DFT results

compound & case & functional & remark & EFS relative to neutral DB + H2S(g) [eV] \\
\hline
N3≡Si• dangling bond near the Si3N4/GaN polar-face interfaces & 1.0 Å into the amorphous Si3N4 from interface 2, the N face, (000-1), of GaN against Si3N4, total charge 0, reaction: Si• + H2S → Si-SH + H & RPBE & one path at one site in one model; the bonds that change differ from those named; the end was held apart, and is no minimum; the path dips below its end; not checked against measurements & 2.54 \\